According to PBEsol on HSE06 geometries, a Cd atom occupying a Ge lattice site (Cd_Ge) in argutite (germanium(IV) oxide) (charge -1, spin 1/2, about D2h symmetry, nucleus: Ge with 6 O at 1.87 to 1.91 Å, 5.76 Å from the atom with the most spin, mean of 2 alike) (remark: the sign means little, as η is near 1) has a germanium-73 quadrupole coupling constant (QCC) of -17.9 MHz. At the HSE06 hybrid DFT level, Ge on Al's site next to Y on Al's site in wurtzite AlN (P63mc) (charge 0, spin 1/2, about C1 symmetry, nucleus: Ge with 4 N at 1.91 to 1.96 Å, part of the defect and with the most spin) (remark: this charge is never the stable one; the sign means little, as η is near 1) shows a germanium-73 quadrupole coupling constant (QCC) of 23.4 MHz and a quadrupole asymmetry parameter of 0.95. According to HSE06 hybrid DFT, the Ca-Ge pair (Ca_Al–Ge_Al) in α-aluminum(III) oxide (No. 167) (charge +2, spin 1, about C1 symmetry, nucleus: Ge with 6 O at 1.87 to 1.93 Å, part of the defect, 5.3 Å from the atom with the most spin) has a germanium-73 quadrupole coupling constant (QCC) of -4.42 MHz, a quadrupole asymmetry parameter of 0.46 and a net spin within the atom's Voronoi cell of 0.000 electrons.